Calculations on adsorbed SiH₃Cl on the Ni-terminated δ-phase Ni₂Si(100) slab (lattice parameters b < a < c) with a preadsorbed PF₃ coverage of 2.9 nm⁻² (1.05 nm² cell) with rev-vdW-DF2 (remark: an adsorbed state may be short-lived; it may split as it lands) yield a shortest Si-Ni distance (adsorbate Si, surface Ni) of 2.27 Å, a shortest H-Ni distance (adsorbate H, surface Ni) of 1.54 Å, a length of the longest Si-H bond within the adsorbed species of 1.81 Å and a length of the Si–Cl bond in the adsorbed state of 2.08 Å.